{"compound": "SrZnSe2", "space_group": "P-4m2", "method": "r2SCAN+rVV10", "electrons' least distance to the next band, among the states near their edge [eV]": 1.19, "electron mass in the lightest direction [mₑ]": 0.20, "electron mass in the heaviest direction [mₑ]": 0.24, "distance from the electrons' edge to the other spin's [eV]": 0.00, "electrons' distance to the next band at their edge [eV]": 1.24, "holes' least distance to the next band, among the states near their edge [eV]": 0.00}
{"compound": "Ga2TeS5", "space_group": "P1", "method": "r2SCAN+rVV10", "electrons' least distance to the next band, among the states near their edge [eV]": 0.31, "electron mass in the lightest direction [mₑ]": 0.35, "electron mass in the heaviest direction [mₑ]": 4.17, "distance from the electrons' edge to the other spin's [eV]": 0.00, "electrons' distance to the next band at their edge [eV]": 0.39, "holes' least distance to the next band, among the states near their edge [eV]": 0.19}
{"compound": "SrLaAuS3", "space_group": "Cmcm", "method": "r2SCAN+rVV10", "electrons' least distance to the next band, among the states near their edge [eV]": 0.29, "electron mass in the lightest direction [mₑ]": 0.30, "electron mass in the heaviest direction [mₑ]": 0.36, "distance from the electrons' edge to the other spin's [eV]": 0.00, "electrons' distance to the next band at their edge [eV]": 0.43, "holes' least distance to the next band, among the states near their edge [eV]": 0.00}